DFT results

Compound & Space group & System & Theory & Remark & Result \\
\hline
(10-10)-oriented rhombohedral VMgN2 surface & R-3m & 5.0-Å-thick slab & mBEEF & - & total magnetic moment per atom 0.16 Bohr magnetons per atom \\
CdAl4As4Se & R3m & Ge substituting for As (site 1 of 4), 1 in 16 & vdW-DF-cx & doubtful: it includes the strain energy of another functional's geometry & substitutional energy 1.67 eV \\
hexagonal SnCu3 & P63/mmc & Co at the Sn position, sublattice concentration 1/6 & HISS & - & electronic density of states near the Fermi level (within about 0.4 eV) 0.210 states/eV per atom; spin polarization P close to the Fermi level -0.20 %; total spin moment ms of the cell 2.075 μB; maximum local spin moment 1.994 μB \\
(11-20)-oriented hexagonal CuSrAs surface & P63/mmc & 6.3-Å-thick slab & r²SCAN+SOC & - & electron affinity 3.36 eV \\
triclinic Pt7Nb & P-1 & - & DFT (PBEsol) & - & unit-cell parameter a 3.904 angstrom; b 4.827 angstrom; unit-cell parameter c 7.370 angstrom; density 19.91 g/cm^3; average nearest-neighbor distance 2.744 angstrom; mean nearest-neighbour (NN) distance of niobium for a coordination number of 12 2.765 angstrom \\
monoclinic C3N2H4I & C2/m & two-dimensional structure, 2 layers thick & rVV10 & - & cleaving energy 0.35 J/m^2 \\
hexagonal Bi2SrO6 & P63/mcm & neutral Bi monovacancy, calculated in a cell of 36 atoms & DFT (PBEsol) & - & total spin moment ms of the cell 5 μB; maximum local spin moment 0.788 μB \\
Cs2TaBr2I4 & C2/m & Rb substituting for Cs, 1 in 8 & HSE06 hybrid DFT & - & substitutional energy 0.23 eV \\